a-In–Ga–Zn–O with cation ratio In:Ga:Zn = 1:1:4, Zn atom (neighbours O at 1.97, 2.01 and 2.02 Å; H at 1.62 Å; nearest metal Zn at 2.82 Å; 1.62 Å from the defect) at an O vacancy holding two H (charge 0; as two H on metals; the missing O was bonded to 1 In and 3 Zn; nearest metals Zn at 1.9 Å, Zn at 2.1 Å, Zn at 2.3 Å, In at 2.6 Å and Zn at 3.1 Å) by r²SCAN (remark: not checked against measurements; a learned potential made the glass; with the core hole its sign may differ) → Zn 1s binding energy shift in the initial-state approximation, relative to the Zn mean in the pristine film 0.67 eV, initial-state ΔBE(Zn 1s) vs. the same atom without the defect 0.59 eV
Ti–Sb pair (neutral atoms, isolated), b = 0 trajectory on the lowest electronic state found, as a function of relative translational energy by scalar-relativistic CCSD(T) (remark: not checked against measurements; less sure, as one determinant describes the pair poorly) → internuclear separation at closest approach for E = 1 eV 1.993 Å, internuclear separation at closest approach for E = 3 eV 1.887 Å, internuclear separation at closest approach for E = 10 eV 1.685 Å, internuclear separation at closest approach for E = 30 eV 1.429 Å, internuclear separation at closest approach for E = 3000 eV 0.4231 Å
amorphous In-Ga-Zn oxide (In:Ga:Zn = 1:4:1), O atom (bonded to 2 In and 2 Ga; 3.42 Å from the defect) at an O vacancy (charge +2; the missing O was bonded to 1 In and 2 Ga; nearest metals In at 2.2 Å, Ga at 2.7 Å, Ga at 2.8 Å, In at 3.3 Å and Ga at 3.5 Å) by r²SCAN (remark: such values missed their lab check; a learned potential made the glass) → C_Q(¹⁷O) 1.57 MHz, electric-field-gradient (EFG) asymmetry η 0.83
diffusion of the Al vacancy along the coincidence interface of Al3Sc(111) with Ti(0001), matched at 1:4 surface cells, rotated by 0°, Ti strained by -1.6% and -1.6% by GGA-PBEsol (remark: the same calculation in r2SCAN missed its lab check; an idealized interface) → migration energy along [10-1] 1.07 eV, migration energy along [-12-1] 1.07 eV, migration barrier along the easiest direction, referenced to bulk 0.08 eV, migration barrier in the easiest direction minus the bulk's, plus the segregation energy 0.35 eV
Ir(Me-amd) adsorbed on Al/Ir-terminated IrAl(110), Me-amd: N,N'-dimethylacetamidinate by optB88-vdW//rev-vdW-DF2 (remark: the same calculation in rev-vdW-DF2 missed its lab check) → formation energy ΔEf with respect to solid iridium and gaseous CH4, NH3 and H2 4.38 eV
amorphous SiO2 surface with 4.1 OH groups per nm², band of the O-H stretch of hydrogen-bonded OH bonded to Si (the lower in wavenumber of 2 such; one mode per cell) at the reacting site before the step O-H* + SiMe2(NMe2)2 → O-SiMe(NMe2)2* + CH4, 1.5 nm² surface cell by r2SCAN+rVV10 (remark: such values missed their lab check in r2SCAN+rVV10; one small patch, and a learned potential made the glass; rough for a hydrogen-bonded group) → Morse-corrected vibrational frequency 3197 1/cm
uncovered (111) face of iridium, O atom (bonded to H, and to 2 Ir of the surface) of intact adsorbed OH, areal coverage of 0.98 per square nanometer by PBEsol ΔSCF on r2SCAN+rVV10 geometries → O 1s core-level binding energy relative to EF (calibrated against one experimental peak) 530.86 eV
ordered Hf0.5Zr0.5O2 (space group Pc), O vacancy, O site, 2 Hf + 1 Zr neighbours at a mean 2.11 Å, net moment 0 μB at charge +2 and 1 μB at charge +1 by HISS + one-dimensional multiphonon theory with HSE06 coupling (remark: near or past the s-wave limit, so it only shows fast capture; such values missed their lab check badly, and real capture can be far faster) → direct multiphonon electron capture cross-section at 300 K, charge state +2 4.2e-15 cm²